## AcOBr [P4/nmm], neutral Ac interstitial, 24-atom cell, from the pure elements
DFT (LDA) results
remark: doubtful: it includes the strain energy of another functional's geometry
formation energy: 7.31 eV

## Pt$_{12}$W [Im$\bar{3}$], neutral interstitial carbon atom ($\mathrm{C_{i}}$), 26-atom cell, W-rich
OFR2 results
remark: doubtful: it includes the strain energy of another functional's geometry
formation energy: 1.68 eV

## MgCd5Te6 [R3], neutral Cd vacancy (site 3 of 3), 24-atom cell, from the pure elements
DFT-PBEsol results
formation energy: 2.73 eV

## Ag$_5$La [F$\bar{4}$3m], neutral interstitial boron atom ($\mathrm{B_{i}}$), 24-atom cell, La-rich
DFT (LDA) results
remark: doubtful: it includes the strain energy of another functional's geometry
formation energy: 1.62 eV

## In$_3$MgPd$_4$ [I4/mmm], neutral palladium antisite on the indium site ($\mathrm{Pd_{In}}$) (8-fold site), 32-atom cell, from the pure elements
optB88-vdW results
remark: doubtful: it includes the strain energy of another functional's geometry
formation energy: 0.36 eV

## Ge$_2$Mn$_2$Y [I4/mmm], neutral native germanium interstitial ($\mathrm{Ge_{i}}$), 25-atom cell, from the pure elements
DFT-PBEsol results
formation energy: 3.32 eV

## TaNb2WS8 [P-6m2], neutral S vacancy (site 3 of 4), 48-atom cell, from the pure elements
rVV10 results
formation energy: 2.50 eV

## Lu$_2$O$_7$Si$_2$ [P2$_1$/c], neutral interstitial helium atom ($\mathrm{He_{i}}$), 44-atom cell, from the pure elements
DFT-PBEsol results
formation energy: 0.76 eV

## HfTi2N3 [P-1], neutral N vacancy (site 2 of 4), 24-atom cell, from the pure elements
DFT-PBEsol results
formation energy: 2.89 eV

## Bi$_9$CaLa$_2$ [P4/mmm], neutral interstitial boron atom ($\mathrm{B_{i}}$), 24-atom cell, from the pure elements
DFT-HSE06 results
remark: doubtful: it includes the strain energy of another functional's geometry
formation energy: 2.46 eV

## Ag$_5$F$_8$In [I$\bar{4}$], neutral interstitial oxygen atom ($\mathrm{O_{i}}$), 28-atom cell, from the pure elements
DFT-HSE06 results
remark: doubtful: it includes the strain energy of another functional's geometry
formation energy: 2.91 eV

## Hg$_3$MgS$_3$Se [R3m], neutral magnesium antisite on the mercury site ($\mathrm{Mg_{Hg}}$) (next to 3 S and 1 Se), 32-atom cell, from the pure elements
DFT (LDA) results
remark: doubtful: it includes the strain energy of another functional's geometry
formation energy: -2.15 eV

## Nb$_3$Si$_4$Ti$_3$ [Amm2], neutral titanium vacancy ($\mathrm{V_{Ti}}$) (6-fold site), 30-atom cell, from the pure elements
r2SCAN+D3(BJ)-ATM results
formation energy: 4.10 eV

## Mg6YAg4 [P-6m2], neutral Mg vacancy (4-fold site), 33-atom cell, from the pure elements
DFT-r2SCAN results
formation energy: 1.08 eV

## MgSc2In [Pmmm], neutral Mg interstitial, 32-atom cell, from the pure elements
PET-MAD-S 1.6 (machine-learned potential) results
formation energy: 2.89 eV

## In6P2As3Sb [P1], neutral As-on-In antisite (site 6 of 6), 24-atom cell, from the pure elements
WC results
remark: doubtful: it includes the strain energy of another functional's geometry
formation energy: 1.53 eV

## Au$_6$InMg [P$\bar{6}$m2], neutral interstitial oxygen atom ($\mathrm{O_{i}}$), 24-atom cell, from the pure elements
DFT-r2SCAN results
remark: doubtful
formation energy: -0.59 eV

## HfK$_2$PbSe$_4$ [P2/m], neutral hafnium vacancy ($\mathrm{V_{Hf}}$), 32-atom cell, from the pure elements
DFT-PBEsol results
formation energy: 6.16 eV

## Cs2ZrO3 [Cmcm], neutral Cs vacancy, 36-atom cell, from the pure elements
DFT (LDA) results
remark: doubtful: it includes the strain energy of another functional's geometry
formation energy: 4.26 eV

## BaPd5Au7 [C2], neutral Au vacancy (next to 7 Au, 1 Ba and 6 Pd), 26-atom cell, from the pure elements
DFT-HSE06 results
remark: doubtful: it includes the strain energy of another functional's geometry
formation energy: 1.01 eV

## MgPb$_2$S$_2$Se [I4/mmm], neutral native lead interstitial ($\mathrm{Pb_{i}}$), 30-atom cell, from the pure elements
DFT-PBEsol results
formation energy: 2.55 eV

## C$_2$N$_5$Zr$_7$ [C2/m], neutral zirconium vacancy ($\mathrm{V_{Zr}}$) (site 3 of 4), 42-atom cell, from the pure elements
DFT-HSE06 results
remark: doubtful: it includes the strain energy of another functional's geometry
formation energy: 6.12 eV

## Hf$_2$Ni$_4$Si$_4$Zr [C2/m], neutral silicon vacancy ($\mathrm{V_{Si}}$) (6-fold site), 33-atom cell, from the pure elements
SevenNet-0 (machine-learned potential) results
remark: doubtful: a label or description may not fit the structure that was computed
formation energy: 2.58 eV

## Ge$_2$Ir$_3$Sc$_3$Si [P31m], neutral iridium vacancy ($\mathrm{V_{Ir}}$), 27-atom cell, from the pure elements
DFT-HSE06 results
remark: doubtful: it includes the strain energy of another functional's geometry
formation energy: 3.19 eV